Task: estimate the DFT (r2SCAN) result for neutral Sn_{Au} (12-fold site) in Sn2GaAu7Sb2 [No. 139] (24-atom cell, from the pure elements).
Answer: E_f 0.96 eV

Task: estimate the SevenNet-l3i5 (machine-learned potential) result for a neutral Zn vacancy (14-fold site) in HfCo4Zn8 [C2/m] (26-atom cell, from the pure elements).
Answer: E_f 0.98 eV

Q: What does hybrid DFT (HSE06) give for neutral V_{Se} (site 1 of 2) in Sn3TiS4Se4 [No. 5] (24-atom cell, from the pure elements) (remark: doubtful: it includes the strain energy of another functional's geometry)?
A: The E_f is 1.11 eV.

Q: What does DFT (r2SCAN) give for neutral V_{Ca} (site 1 of 2) in CrCa3N3 [No. 63] (28-atom cell, from the pure elements)?
A: The E_f is 1.78 eV.